Calculated properties

## 4H-silicon carbide, complex formed by fluorine on the carbon site and gallium on the silicon site, 4H polytype, charge +1, spin 1/2, on the hexagonal site of Si and the quasi-cubic site of C, about C1 symmetry, nucleus: Si with 4 C at 1.88 to 1.89 Å, 2.91 Å from the atom with the most spin
DD-PBE0 on HSE06 geometries results
remark: this charge is never the stable one; the isotropic part lacks core polarization
isotropic part of the ²⁹Si hyperfine tensor: -31.6 MHz
b(²⁹Si) (A∥ = a + 2b): -1.98 MHz

## Al/Rh-terminated RhAl(110) with one Al atom 2.2 Å below the surface replaced by Sc
r2SCAN+rVV10 on rescaled rev-vdW-DF2 geometries results
remark: the same calculation in rev-vdW-DF2 missed its lab check on pure metals
reaction energy ΔE for host + Sc(s) → Sc-substituted host + Al(s): 0.22 eV
segregation energy relative to the equivalent site 4.3 Å below the surface (negative if this site is favored): -0.01 eV

## beta-Ga2O3 (C2/m), Li on Ga's site next to Si on Ga's site, charge 0, at a 4-fold site of Ga, C1 symmetry, local vibrational mode: the 3rd highest of 3, mainly a stretch of O-Si
r2SCAN meta-GGA results
remark: its lab check passed, but had no case like this; may lie within the host's longitudinal optical band
harmonic vibrational frequency: 843 cm^-1
wavenumber ν̃ in the harmonic approximation (Si-30 replacing Si-28 on the defect's Si site): 837 cm^-1

## BCl2CH2CH3 + Zn(C2H5)2 → BCl(CH2CH3)2 + Zn(C2H5)Cl TS (ligand exchange, gas phase), singlet path
ωB97X-D3(BJ) results
r_Zn–Cl (forming bond): 2.74 Å
Zn–Cl Mayer bond order (forming bond): 0.15

## a single Pd adatom at a B step (with a triangular microfacet) of Ag(111)
transition-state theory on PBEsol with r2SCAN+rVV10's prefactor results
remark: the same calculation in r2SCAN+rVV10 missed its lab check on barriers
single-path rate of adatom descent at the step via the hopping mechanism at 25 °C: 1.5 s⁻¹
single-path rate of adatom descent at the step via the hopping mechanism at 100 °C: 370 s⁻¹
single-path rate of adatom descent at the step via the hopping mechanism at 250 °C: 200000 s⁻¹
single-path rate of adatom descent at the step via the hopping mechanism at 400 °C: 6.7e+06 s⁻¹

## amorphous phase of Si4O5N2, reaction Si-O + H2 → Si-H + H-O of one molecule with one Si-O bond, at one 1.65 Å bond picked for a low transition state and for a low product, with the attacked Si bonded to 2 O and 2 N, and the leaving O to 2 Si at an angle of 91° to the bond
PBE0-D3(BJ) on r2SCAN+rVV10 geometries results
remark: a learned potential made the glass
computed Eg(Γ) before the molecule arrives: 6.07 eV
computed Γ–Γ gap of the periodic cell at the reactant-complex geometry: 6.11 eV
computed E_LUMO − E_HOMO at Γ for the TS cell: 6.06 eV
computed Eg (supercell, Γ, product state): 6.14 eV

## BAs (F-43m), under a constant hydrostatic pressure of 4 GPa, in tension along [100], other stresses relaxed, stress and strain counted from the hydrostatic state
r2SCAN meta-GGA results
remark: on a k-mesh that may miss the band edges
computed E_gap (tensile strain = 0%): 1.34 eV
computed E_gap (tensile strain = 1%): 1.25 eV
computed E_gap (tensile strain = 2.5%): 1.12 eV
computed E_gap (tensile strain = 5%): 0.92 eV
computed E_gap (tensile strain = 7.5%): 0.73 eV
computed E_gap (tensile strain = 10%): 0.56 eV

## tantalum mononitride (P-6m2, No. 187), lithium interstitial
r2SCAN meta-GGA results
remark: a structure wasn't relaxed in its final electronic state
magnetic moment on the Li atom: 0 μB
trace of the relaxation volume tensor: 5.7 Å³
minimum Li-N distance: 1.74 Å

## amorphous In-Ga-Zn oxide (In:Ga:Zn = 1:3:2), O atom (bonded to 1 Ga and 2 Zn; to 1 Ga and 3 Zn without the defect; 2.84 Å from the defect) at an O vacancy holding one H (charge +1; as H on metal; the missing O was bonded to 1 Ga and 3 Zn; nearest metals Zn at 1.9 Å, Zn at 1.9 Å, Ga at 2.4 Å, Zn at 3.0 Å and Ga at 3.4 Å)
LAK on r2SCAN geometries results
remark: such values missed their lab check; a learned potential made the glass
¹⁷O quadrupole coupling constant (C_Q): 4.91 MHz

## diffusion of the interstitial O along the Σ5 (210)[001] symmetric tilt grain boundary in L12 Al3Sc
RPBE results
remark: not checked against measurements
Em along [001]: 0.62 eV
Em along [1-20]: 0.66 eV
minimum migration barrier over directions, relative to the bulk value: 0.10 eV
migration barrier in the easiest direction minus the bulk's, plus the segregation energy: -0.56 eV

## rutile stannic oxide, vanadium on the tin site, net spin 0 μB at charge +1 and 1 μB at charge 0
HISS results
remark: this method missed its lab check
(0/+) CTL above the VBM: 1.18 eV
(0/+) CTL below the CBM: 2.87 eV

## NiCp(NO) adsorbed on Si-terminated NiSi2(111) precovered with 7.8 H per nm², 1.15 nm² cell
RPBE//rev-vdW-DF2 results
remark: the same calculation in rev-vdW-DF2 missed its lab check on clean surfaces; the layer rearranges into a higher form than its reference, and a lower one may exist
ΔE_ads (negative for stable adsorption): 0.99 eV
change in adsorbate binding energy from the clean surface (positive = weakened, negative = strengthened): 1.18 eV